Calculated properties

Within HSEsol, F on O's site next to Y on Hf's site in monoclinic HfO2 [P21/c] (in its lowest form at each charge) (remark: the supercell may bias an open shell's anisotropy; not checked against measurements) is found to have an algebraically smallest eigenvalue of Pij, the elastic dipole tensor, in the +1 charge state with EF at the valence-band edge (positive if the crystal expands) of 3.4 eV, an intermediate principal double-force moment of the defect (elastic dipole, positive = expansive), charge +1, Fermi level at the top of the valence band of 9.1 eV and a most positive principal value of the elastic dipole tensor for charge state +1, Fermi level pinned at the VBM (positive for an expansive defect) of 9.8 eV.
Ga incorporated on the Al sublattice next to a N self-interstitial in wurtzite aluminum nitride [No. 186] (lowest-energy configuration for each charge state) was studied in DFT (r2SCAN) (remark: not checked against measurements), where its algebraically smallest eigenvalue of Pij, the elastic dipole tensor, in the +3 charge state with EF at the valence-band edge (positive if the crystal expands) equals 12.9 eV, its intermediate principal double-force moment of the defect (elastic dipole, positive = expansive), charge +3, Fermi level at the top of the valence band equals 13.7 eV and its most positive principal value of the elastic dipole tensor for charge state +3, Fermi level pinned at the VBM (positive for an expansive defect) equals 35.8 eV.
C incorporated on the O sublattice next to Cl incorporated on the O sublattice in α-alumina (lowest-energy configuration for each charge state) was studied in hybrid DFT (HSE06) (remark: not checked against measurements), where its algebraically smallest eigenvalue of Pij, the elastic dipole tensor, in the +1 charge state with EF at the valence-band edge (positive if the crystal expands) equals 14.6 eV, its intermediate principal double-force moment of the defect (elastic dipole, positive = expansive), charge +1, Fermi level at the top of the valence band equals 24.8 eV and its most positive principal value of the elastic dipole tensor for charge state +1, Fermi level pinned at the VBM (positive for an expansive defect) equals 38.5 eV.